{"compound": "In3PAs2", "space_group": "I-4m2", "method": "hybrid DFT (HSE06)", "remark": "doubtful: it includes the strain energy of another functional's geometry", "configurational energy (C2221 ordering taken as zero) [meV per atom]": 1.662}